1. thorium hafnium oxide (ThHfO<sub>4</sub>) (I4<sub>1</sub>/amd, tetragonal): r2SCAN+rVV10 crystal density 10.44 g/cm³, decomposition energy ΔE<sub>d</sub> (compound minus competing phases) 140 meV atom⁻¹, cohesive energy per atom 7.99 eV atom⁻¹
2. Cs2Fe3As4 (Ibam): r2SCAN crystal density 5.06 g/cm³, decomposition energy ΔE<sub>d</sub> (compound minus competing phases) 118 meV atom⁻¹, cohesive energy per atom 3.29 eV atom⁻¹
3. Pb<sub>3</sub>S<sub>2</sub>I<sub>2</sub> (C2/m, monoclinic): rev-vdW-DF2 crystal density 6.89 g/cm³, decomposition energy ΔE<sub>d</sub> (compound minus competing phases) 9 meV atom⁻¹
4. BaCl<sub>2</sub>·2H<sub>2</sub>O (C2/c, monoclinic): r2SCAN crystal density 3.14 g/cm³, decomposition energy ΔE<sub>d</sub> (compound minus competing phases) -5 meV atom⁻¹, cohesive energy per atom 3.87 eV atom⁻¹; vs experiment: BaCl2(H2O)2 (monoclinic, P21/c): density 3.097 g/cm³ (297 K)
5. lithium nickel arsenide (LiNiAs) (P6<sub>3</sub>/mmc, hexagonal): PBE crystal density 5.36 g/cm³, decomposition energy ΔE<sub>d</sub> (compound minus competing phases) 47 meV atom⁻¹, cohesive energy per atom 3.58 eV atom⁻¹, D(E<sub>F</sub>) 0.43 per eV per atom
6. Sr2MnFeO6 (Cc): r2SCAN+U crystal density 5.31 g/cm³, decomposition energy ΔE<sub>d</sub> (compound minus competing phases) 42 meV atom⁻¹
7. ScIr2Si2 (Pbcm): r2SCAN crystal density 10.81 g/cm³, decomposition energy ΔE<sub>d</sub> (compound minus competing phases) 78 meV atom⁻¹, cohesive energy per atom 6.50 eV atom⁻¹, D(E<sub>F</sub>) 0.30 per eV per atom
8. Sr4Ni3C18 (P-3m1): r2SCAN+rVV10 crystal density 3.94 g/cm³, decomposition energy ΔE<sub>d</sub> (compound minus competing phases) 46 meV atom⁻¹, cohesive energy per atom 6.53 eV atom⁻¹, D(E<sub>F</sub>) 0.30 per eV per atom